Relaxed structures from a DFT study of SiH2I2 adsorbed on bare Pt(111)

They can include metastable forms and reference structures, such as a clean host or a free molecule. Learned potentials proposed many of the starting structures, and made any amorphous part.

A slab (H2I2Pt64Si), relaxed in r2SCAN+rVV10 with the first 32 atoms held:
69
Lattice="11.1024 0 0 -5.5512 9.615 0 0 0 28" pbc="T T F"
Pt 0 1.603 5
Pt 2.776 1.603 5
Pt 5.551 1.603 5
Pt 8.327 1.603 5
Pt -1.388 4.006 5
Pt 1.388 4.006 5
Pt 4.163 4.006 5
Pt 6.939 4.006 5
Pt -2.776 6.41 5
Pt 0 6.41 5
Pt 2.776 6.41 5
Pt 5.551 6.41 5
Pt -4.163 8.814 5
Pt -1.388 8.814 5
Pt 1.388 8.814 5
Pt 4.163 8.814 5
Pt 1.388 0.801 7.266
Pt 4.163 0.801 7.266
Pt 6.939 0.801 7.266
Pt 9.715 0.801 7.266
Pt 0 3.205 7.266
Pt 2.776 3.205 7.266
Pt 5.551 3.205 7.266
Pt 8.327 3.205 7.266
Pt -1.388 5.609 7.266
Pt 1.388 5.609 7.266
Pt 4.163 5.609 7.266
Pt 6.939 5.609 7.266
Pt -2.776 8.012 7.266
Pt 0 8.012 7.266
Pt 2.776 8.012 7.266
Pt 5.551 8.012 7.266
Pt 2.776 0.027 9.533
Pt 8.316 0.006 9.533
Pt 1.385 2.403 9.514
Pt 4.167 2.398 9.512
Pt 6.952 2.414 9.542
Pt 9.693 2.41 9.544
Pt -2.775 4.813 9.51
Pt 0.012 4.789 9.547
Pt 2.772 4.814 9.509
Pt 5.536 4.786 9.544
Pt -4.151 7.205 9.51
Pt -1.405 7.204 9.509
Pt 1.382 7.235 9.518
Pt 4.163 7.217 9.495
Pt 0.013 9.601 9.517
Pt 5.539 9.61 9.496
Pt 2.772 1.484 11.813
Pt -0.005 1.563 11.774
Pt 5.544 1.569 11.767
Pt -1.397 3.952 11.845
Pt 6.938 3.975 11.836
Pt 1.309 4.059 11.805
Pt 4.235 4.059 11.802
Pt 2.771 6.435 11.777
Pt -2.782 6.469 11.831
Pt 0.005 6.452 11.787
Pt 5.532 6.458 11.783
Pt -4.206 8.798 11.797
Pt -1.372 8.791 11.8
Pt 4.166 8.799 11.816
Pt 8.35 1.575 11.928
Pt 1.375 8.775 11.947
Si 7.64 0.376 13.763
I 2.774 3.193 13.88
I -2.778 4.903 14.011
H 6.612 1.01 14.641
H 3.111 9.389 14.666

A slab (H2I2Pt64Si), relaxed in r2SCAN+rVV10 with the first 32 atoms held:
69
Lattice="11.1024 0 0 -5.5512 9.615 0 0 0 28" pbc="T T F"
Pt 0 1.603 5
Pt 2.776 1.603 5
Pt 5.551 1.603 5
Pt 8.327 1.603 5
Pt -1.388 4.006 5
Pt 1.388 4.006 5
Pt 4.163 4.006 5
Pt 6.939 4.006 5
Pt -2.776 6.41 5
Pt 0 6.41 5
Pt 2.776 6.41 5
Pt 5.551 6.41 5
Pt -4.163 8.814 5
Pt -1.388 8.814 5
Pt 1.388 8.814 5
Pt 4.163 8.814 5
Pt 1.388 0.801 7.266
Pt 4.163 0.801 7.266
Pt 6.939 0.801 7.266
Pt 9.715 0.801 7.266
Pt 0 3.205 7.266
Pt 2.776 3.205 7.266
Pt 5.551 3.205 7.266
Pt 8.327 3.205 7.266
Pt -1.388 5.609 7.266
Pt 1.388 5.609 7.266
Pt 4.163 5.609 7.266
Pt 6.939 5.609 7.266
Pt -2.776 8.012 7.266
Pt 0 8.012 7.266
Pt 2.776 8.012 7.266
Pt 5.551 8.012 7.266
Pt 1.394 2.405 9.494
Pt 4.179 2.381 9.538
Pt 6.933 2.409 9.511
Pt 9.692 2.403 9.524
Pt -2.778 4.843 9.53
Pt -0.012 4.794 9.513
Pt 2.767 4.808 9.491
Pt 5.551 4.801 9.511
Pt 1.38 7.235 9.522
Pt 4.158 7.208 9.502
Pt -5.536 9.596 9.535
Pt -0.017 9.605 9.515
Pt 2.79 9.607 9.513
Pt -4.152 7.216 9.569
Pt -1.406 7.208 9.553
Pt -2.802 9.606 9.555
Pt 8.402 1.638 11.772
Pt 0.026 1.659 11.778
Pt 2.734 1.667 11.823
Pt 5.451 1.668 11.819
Pt -1.324 4.031 11.823
Pt 1.405 4.013 11.816
Pt 4.107 4.038 11.812
Pt 6.868 4.036 11.791
Pt 0.042 6.367 11.8
Pt 2.768 6.368 11.81
Pt 5.477 6.386 11.78
Pt 1.395 8.705 11.796
Pt 4.128 8.801 11.84
Pt -1.328 8.87 11.836
Pt -2.788 6.41 11.979
Pt -4.253 8.901 11.979
H 5.427 8.774 12.99
Si -2.707 8.174 13.466
I 6.936 0.757 13.883
I 8.339 4.544 14.08
H -2.666 8.132 14.951

A slab (H2I2Pt64Si), relaxed in r2SCAN+rVV10 with the first 32 atoms held:
69
Lattice="11.1024 0 0 -5.5512 9.615 0 0 0 28" pbc="T T F"
Pt 0 1.603 5
Pt 2.776 1.603 5
Pt 5.551 1.603 5
Pt 8.327 1.603 5
Pt -1.388 4.006 5
Pt 1.388 4.006 5
Pt 4.163 4.006 5
Pt 6.939 4.006 5
Pt -2.776 6.41 5
Pt 0 6.41 5
Pt 2.776 6.41 5
Pt 5.551 6.41 5
Pt -4.163 8.814 5
Pt -1.388 8.814 5
Pt 1.388 8.814 5
Pt 4.163 8.814 5
Pt 1.388 0.801 7.266
Pt 4.163 0.801 7.266
Pt 6.939 0.801 7.266
Pt 9.715 0.801 7.266
Pt 0 3.205 7.266
Pt 2.776 3.205 7.266
Pt 5.551 3.205 7.266
Pt 8.327 3.205 7.266
Pt -1.388 5.609 7.266
Pt 1.388 5.609 7.266
Pt 4.163 5.609 7.266
Pt 6.939 5.609 7.266
Pt -2.776 8.012 7.266
Pt 0 8.012 7.266
Pt 2.776 8.012 7.266
Pt 5.551 8.012 7.266
Pt 8.344 0.005 9.49
Pt -1.357 2.422 9.514
Pt 1.398 2.428 9.513
Pt 4.19 2.419 9.492
Pt 6.964 2.411 9.492
Pt -2.752 4.821 9.503
Pt 2.763 4.813 9.543
Pt 5.569 4.826 9.492
Pt -4.133 7.228 9.514
Pt 4.176 7.224 9.49
Pt -2.749 9.612 9.513
Pt -0.002 9.602 9.543
Pt 0.046 0.026 9.572
Pt 0.012 4.838 9.578
Pt -1.356 7.207 9.578
Pt 1.383 7.209 9.556
Pt 2.87 1.658 11.738
Pt 8.354 1.61 11.79
Pt 5.632 1.661 11.798
Pt -1.413 3.947 11.825
Pt 4.253 4.049 11.798
Pt 6.939 4.008 11.797
Pt -2.84 6.419 11.826
Pt 5.571 6.432 11.79
Pt 2.898 6.467 11.811
Pt 4.194 8.833 11.807
Pt 1.498 8.893 11.811
Pt 0.021 1.605 11.857
Pt 1.533 4.062 11.854
Pt -4.153 8.834 11.857
Pt -1.267 8.912 11.854
Pt 0.172 6.51 12.023
Si -1.44 5.578 13.396
H 0.712 6.816 13.454
I 0.819 2.822 14.115
I -2.699 8.898 14.115
H -1.467 5.562 14.876

A slab (H2I2Pt64Si), relaxed in r2SCAN+rVV10 with the first 32 atoms held:
69
Lattice="11.1024 0 0 -5.5512 9.615 0 0 0 28" pbc="T T F"
Pt 0 1.603 5
Pt 2.776 1.603 5
Pt 5.551 1.603 5
Pt 8.327 1.603 5
Pt -1.388 4.006 5
Pt 1.388 4.006 5
Pt 4.163 4.006 5
Pt 6.939 4.006 5
Pt -2.776 6.41 5
Pt 0 6.41 5
Pt 2.776 6.41 5
Pt 5.551 6.41 5
Pt -4.163 8.814 5
Pt -1.388 8.814 5
Pt 1.388 8.814 5
Pt 4.163 8.814 5
Pt 1.388 0.801 7.266
Pt 4.163 0.801 7.266
Pt 6.939 0.801 7.266
Pt 9.715 0.801 7.266
Pt 0 3.205 7.266
Pt 2.776 3.205 7.266
Pt 5.551 3.205 7.266
Pt 8.327 3.205 7.266
Pt -1.388 5.609 7.266
Pt 1.388 5.609 7.266
Pt 4.163 5.609 7.266
Pt 6.939 5.609 7.266
Pt -2.776 8.012 7.266
Pt 0 8.012 7.266
Pt 2.776 8.012 7.266
Pt 5.551 8.012 7.266
Pt -1.389 2.423 9.527
Pt 1.38 2.395 9.491
Pt 4.17 2.4 9.524
Pt 6.937 2.396 9.52
Pt 0.001 4.817 9.506
Pt 2.783 4.821 9.528
Pt 5.538 4.809 9.512
Pt 8.318 4.797 9.527
Pt -1.39 7.21 9.503
Pt 6.94 7.196 9.547
Pt -2.786 9.612 9.486
Pt 0.028 9.605 9.532
Pt 2.77 9.585 9.54
Pt 5.516 9.601 9.517
Pt 1.371 7.217 9.583
Pt 4.161 7.213 9.553
Pt 0.02 1.574 11.819
Pt 2.739 1.582 11.802
Pt 8.346 1.581 11.777
Pt -1.372 3.895 11.812
Pt 1.38 3.953 11.773
Pt 4.098 3.954 11.829
Pt 6.946 3.956 11.787
Pt 0.043 6.432 11.799
Pt 5.522 6.426 11.841
Pt -2.852 6.474 11.793
Pt -1.45 8.835 11.762
Pt -4.178 8.86 11.809
Pt 5.491 1.587 11.855
Pt 2.76 6.325 11.908
Pt 4.235 8.866 11.928
Pt 1.321 8.851 12.016
H 6.175 0.485 13.013
Si 2.847 7.965 13.477
I -1.378 5.606 13.905
I 5.558 4.7 14.01
H 2.868 7.933 14.964

A slab (H2I2Pt64Si), relaxed in r2SCAN+rVV10 with the first 32 atoms held:
69
Lattice="11.1024 0 0 -5.5512 9.615 0 0 0 28" pbc="T T F"
Pt 0 1.603 5
Pt 2.776 1.603 5
Pt 5.551 1.603 5
Pt 8.327 1.603 5
Pt -1.388 4.006 5
Pt 1.388 4.006 5
Pt 4.163 4.006 5
Pt 6.939 4.006 5
Pt -2.776 6.41 5
Pt 0 6.41 5
Pt 2.776 6.41 5
Pt 5.551 6.41 5
Pt -4.163 8.814 5
Pt -1.388 8.814 5
Pt 1.388 8.814 5
Pt 4.163 8.814 5
Pt 1.388 0.801 7.266
Pt 4.163 0.801 7.266
Pt 6.939 0.801 7.266
Pt 9.715 0.801 7.266
Pt 0 3.205 7.266
Pt 2.776 3.205 7.266
Pt 5.551 3.205 7.266
Pt 8.327 3.205 7.266
Pt -1.388 5.609 7.266
Pt 1.388 5.609 7.266
Pt 4.163 5.609 7.266
Pt 6.939 5.609 7.266
Pt -2.776 8.012 7.266
Pt 0 8.012 7.266
Pt 2.776 8.012 7.266
Pt 5.551 8.012 7.266
Pt 0.006 0.017 9.495
Pt 2.799 0 9.539
Pt 5.55 0.006 9.524
Pt -1.389 2.406 9.526
Pt 1.385 2.422 9.527
Pt 4.162 2.404 9.526
Pt 6.948 2.413 9.512
Pt -2.774 4.808 9.524
Pt 2.768 4.798 9.527
Pt 5.556 4.81 9.517
Pt -4.161 7.226 9.492
Pt -1.366 7.205 9.531
Pt 1.373 7.203 9.53
Pt 4.162 7.217 9.486
Pt 2.761 9.613 9.54
Pt 0.012 4.83 9.571
Pt 0.008 1.565 11.808
Pt 5.53 1.618 11.777
Pt 8.377 1.591 11.842
Pt -1.47 3.96 11.838
Pt 4.205 4.074 11.83
Pt 6.919 4.091 11.831
Pt -2.83 6.46 11.768
Pt 2.844 6.452 11.771
Pt 5.55 6.458 11.808
Pt -4.196 8.83 11.816
Pt 1.487 8.842 11.798
Pt 4.216 8.813 11.811
Pt -1.483 8.859 11.816
Pt 2.751 1.578 11.852
Pt 1.462 3.981 11.919
Pt 0 6.385 11.95
H 2.861 3.143 12.777
Si -0.061 4.626 13.455
I 6.914 2.481 14.008
I -0.018 8.224 13.995
H -0.094 4.661 14.941

A slab (H2I2Pt64Si), relaxed in r2SCAN+rVV10 with the first 32 atoms held:
69
Lattice="11.1024 0 0 -5.5512 9.615 0 0 0 28" pbc="T T F"
Pt 0 1.603 5
Pt 2.776 1.603 5
Pt 5.551 1.603 5
Pt 8.327 1.603 5
Pt -1.388 4.006 5
Pt 1.388 4.006 5
Pt 4.163 4.006 5
Pt 6.939 4.006 5
Pt -2.776 6.41 5
Pt 0 6.41 5
Pt 2.776 6.41 5
Pt 5.551 6.41 5
Pt -4.163 8.814 5
Pt -1.388 8.814 5
Pt 1.388 8.814 5
Pt 4.163 8.814 5
Pt 1.388 0.801 7.266
Pt 4.163 0.801 7.266
Pt 6.939 0.801 7.266
Pt 9.715 0.801 7.266
Pt 0 3.205 7.266
Pt 2.776 3.205 7.266
Pt 5.551 3.205 7.266
Pt 8.327 3.205 7.266
Pt -1.388 5.609 7.266
Pt 1.388 5.609 7.266
Pt 4.163 5.609 7.266
Pt 6.939 5.609 7.266
Pt -2.776 8.012 7.266
Pt 0 8.012 7.266
Pt 2.776 8.012 7.266
Pt 5.551 8.012 7.266
Pt 8.319 0.006 9.546
Pt 1.394 2.433 9.529
Pt 4.16 2.408 9.524
Pt 6.93 2.398 9.526
Pt 9.715 2.4 9.503
Pt -2.772 4.801 9.506
Pt 2.757 4.813 9.549
Pt 5.557 4.787 9.544
Pt -1.371 7.208 9.529
Pt 4.136 7.185 9.52
Pt 6.924 7.203 9.492
Pt -2.772 9.612 9.511
Pt -0.002 9.599 9.511
Pt 5.546 9.606 9.487
Pt -0.005 4.792 9.568
Pt 1.393 7.204 9.551
Pt 0.009 1.542 11.771
Pt 2.739 1.534 11.817
Pt 8.363 1.498 11.797
Pt 5.549 1.618 11.778
Pt -1.333 4.023 11.796
Pt 4.173 4.02 11.847
Pt 6.864 4.072 11.816
Pt -2.823 6.423 11.772
Pt 5.544 6.438 11.82
Pt -4.192 8.794 11.802
Pt -1.455 8.769 11.831
Pt 1.398 8.776 11.84
Pt 4.207 8.774 11.812
Pt -0.082 6.439 11.904
Pt 2.86 6.446 11.93
Pt 1.375 3.934 11.993
H 2.86 3.115 12.753
Si 1.377 5.689 13.47
I 8.339 3.212 13.907
I 5.432 0.07 14.012
H 1.369 5.717 14.957

A slab (H2I2Pt64Si), relaxed in r2SCAN+rVV10 with the first 32 atoms held:
69
Lattice="11.1024 0 0 -5.5512 9.615 0 0 0 28" pbc="T T F"
Pt 0 1.603 5
Pt 2.776 1.603 5
Pt 5.551 1.603 5
Pt 8.327 1.603 5
Pt -1.388 4.006 5
Pt 1.388 4.006 5
Pt 4.163 4.006 5
Pt 6.939 4.006 5
Pt -2.776 6.41 5
Pt 0 6.41 5
Pt 2.776 6.41 5
Pt 5.551 6.41 5
Pt -4.163 8.814 5
Pt -1.388 8.814 5
Pt 1.388 8.814 5
Pt 4.163 8.814 5
Pt 1.388 0.801 7.266
Pt 4.163 0.801 7.266
Pt 6.939 0.801 7.266
Pt 9.715 0.801 7.266
Pt 0 3.205 7.266
Pt 2.776 3.205 7.266
Pt 5.551 3.205 7.266
Pt 8.327 3.205 7.266
Pt -1.388 5.609 7.266
Pt 1.388 5.609 7.266
Pt 4.163 5.609 7.266
Pt 6.939 5.609 7.266
Pt -2.776 8.012 7.266
Pt 0 8.012 7.266
Pt 2.776 8.012 7.266
Pt 5.551 8.012 7.266
Pt 2.783 -0.001 9.54
Pt 5.543 -0.001 9.54
Pt 1.397 2.406 9.507
Pt 6.928 2.406 9.506
Pt 9.714 2.391 9.546
Pt -2.78 4.824 9.513
Pt 0.003 4.824 9.513
Pt 2.783 4.799 9.504
Pt 5.543 4.799 9.504
Pt -1.388 7.2 9.536
Pt 4.163 7.195 9.495
Pt -5.54 9.614 9.502
Pt 2.763 9.614 9.501
Pt 4.162 2.377 9.586
Pt -4.152 7.228 9.553
Pt 1.375 7.227 9.553
Pt 4.162 8.765 11.744
Pt -0.05 1.651 11.796
Pt 8.373 1.651 11.796
Pt -1.389 4.031 11.804
Pt 1.388 4.023 11.782
Pt 6.936 4.023 11.782
Pt 2.802 6.37 11.819
Pt 5.521 6.37 11.819
Pt -4.203 8.714 11.814
Pt 1.423 8.714 11.813
Pt -1.391 8.812 11.839
Pt 2.783 1.627 11.873
Pt 5.541 1.626 11.873
Pt 4.162 4.07 11.879
Pt -2.849 6.34 11.919
Pt 0.069 6.34 11.918
H 4.163 2.517 12.769
Si -1.389 7.181 13.441
I 7.079 0.75 13.97
I 1.244 0.751 13.97
H -1.389 7.233 14.927

A slab (H2I2Pt64Si), relaxed in rev-vdW-DF2 with the first 32 atoms held:
69
Lattice="11.1835 0 0 -5.5917 9.6852 0 0 0 28.2044" pbc="T T F"
Pt 0 1.615 5.037
Pt 2.796 1.615 5.037
Pt 5.591 1.615 5.037
Pt 8.388 1.615 5.037
Pt -1.398 4.035 5.037
Pt 1.398 4.035 5.037
Pt 4.193 4.035 5.037
Pt 6.99 4.035 5.037
Pt -2.796 6.457 5.037
Pt 0 6.457 5.037
Pt 2.796 6.457 5.037
Pt 5.592 6.457 5.037
Pt -4.193 8.878 5.037
Pt -1.398 8.878 5.037
Pt 1.398 8.878 5.037
Pt 4.193 8.878 5.037
Pt 1.398 0.807 7.319
Pt 4.193 0.807 7.319
Pt 6.99 0.807 7.319
Pt 9.786 0.807 7.319
Pt 0 3.228 7.319
Pt 2.796 3.228 7.319
Pt 5.592 3.228 7.319
Pt 8.388 3.228 7.319
Pt -1.398 5.65 7.319
Pt 1.398 5.65 7.319
Pt 4.193 5.65 7.319
Pt 6.99 5.65 7.319
Pt -2.796 8.07 7.319
Pt 0 8.07 7.319
Pt 2.796 8.07 7.319
Pt 5.592 8.07 7.319
Pt 2.801 0.004 9.571
Pt 8.39 0.002 9.569
Pt 1.421 2.415 9.591
Pt 4.194 2.419 9.575
Pt 6.966 2.417 9.59
Pt -1.396 2.457 9.578
Pt -0.013 4.848 9.6
Pt 5.601 4.849 9.576
Pt -2.779 4.858 9.611
Pt 2.788 4.87 9.598
Pt -4.172 7.247 9.607
Pt 1.378 7.25 9.589
Pt 4.207 7.257 9.591
Pt 0.016 9.669 9.605
Pt 5.567 9.682 9.586
Pt -1.419 7.279 9.655
Pt -4.194 8.921 11.845
Pt -0.008 1.644 11.89
Pt 8.418 1.639 11.862
Pt 2.721 1.671 11.893
Pt 5.665 1.687 11.9
Pt 1.394 4.024 11.896
Pt 4.209 4.032 11.857
Pt 6.996 4.033 11.87
Pt 2.811 6.372 11.898
Pt 5.57 6.458 11.928
Pt -1.42 8.835 11.905
Pt 1.365 8.918 11.864
Pt 4.274 8.938 11.887
Pt -1.395 3.954 12.002
Pt 0.061 6.464 11.962
Pt -2.865 6.488 12.098
H 6.877 6.45 13.102
Si -1.321 5.611 13.572
I 4.178 0.853 14.032
I 2.838 8.095 14.022
H -1.278 5.614 15.068

A slab (H2I2Pt64Si), relaxed in vdW-DF2 with the first 32 atoms held:
69
Lattice="11.6431 0 0 -5.8215 10.0832 0 0 0 29.3636" pbc="T T F"
Pt 0 1.681 5.243
Pt 2.911 1.681 5.243
Pt 5.821 1.681 5.243
Pt 8.732 1.681 5.243
Pt -1.456 4.201 5.243
Pt 1.456 4.201 5.243
Pt 4.366 4.201 5.243
Pt 7.277 4.201 5.243
Pt -2.911 6.722 5.243
Pt 0 6.722 5.243
Pt 2.911 6.722 5.243
Pt 5.821 6.722 5.243
Pt -4.366 9.243 5.243
Pt -1.456 9.243 5.243
Pt 1.456 9.243 5.243
Pt 4.366 9.243 5.243
Pt 1.456 0.84 7.62
Pt 4.366 0.84 7.62
Pt 7.277 0.84 7.62
Pt 10.188 0.84 7.62
Pt 0 3.361 7.62
Pt 2.911 3.361 7.62
Pt 5.821 3.361 7.62
Pt 8.732 3.361 7.62
Pt -1.456 5.882 7.62
Pt 1.456 5.882 7.62
Pt 4.366 5.882 7.62
Pt 7.277 5.882 7.62
Pt -2.911 8.402 7.62
Pt 0 8.402 7.62
Pt 2.911 8.402 7.62
Pt 5.821 8.402 7.62
Pt 2.929 0.005 9.952
Pt 8.739 0.004 9.956
Pt 11.607 0.001 9.982
Pt 1.497 2.511 9.985
Pt 4.376 2.517 9.96
Pt 7.251 2.515 9.982
Pt -1.442 2.584 9.97
Pt -2.87 5.073 10.008
Pt -0.016 5.061 10.002
Pt 2.905 5.086 9.991
Pt 5.85 5.055 9.959
Pt -4.322 7.54 10.008
Pt 1.427 7.541 9.986
Pt 4.392 7.556 9.988
Pt 0.029 10.058 10.009
Pt -1.475 7.588 10.081
Pt 8.802 1.722 12.343
Pt 4.417 4.201 12.323
Pt 7.334 4.211 12.342
Pt -4.345 9.309 12.305
Pt 1.42 9.284 12.335
Pt 0.01 1.734 12.396
Pt 2.836 1.762 12.378
Pt 5.951 1.784 12.393
Pt 1.46 4.192 12.385
Pt 2.941 6.611 12.388
Pt 5.801 6.733 12.432
Pt -1.476 9.167 12.4
Pt 4.489 9.333 12.383
Pt 0.089 6.723 12.523
Pt -1.426 4.102 12.59
Pt -3.006 6.778 12.721
H 7.109 6.716 13.621
Si -1.37 5.854 14.106
I 4.376 0.891 14.612
I 2.985 8.462 14.616
H -1.295 5.85 15.589
